* Ru(0001) with a quarter monolayer of atomic oxygen adsorbed at hcp hollows in a (2×2) arrangement, surface Ru atom (bonded to O and 9 Ru; 1.1 Å below the surface's top heavy atom; one of 12 alike): r²SCAN ΔSCF on r²SCAN+rVV10 geometries Ru 3d5/2 binding energy (referenced to the Fermi level, calibrated to one measured line) 280.10 eV, ΔEB(Ru 3d5/2) relative to the substrate line 0.10 eV, initial-state contribution to the Ru 3d5/2 core-level shift relative to the substrate peak 0.16 eV, final-state contribution to the Ru 3d5/2 core-level shift relative to the substrate peak -0.06 eV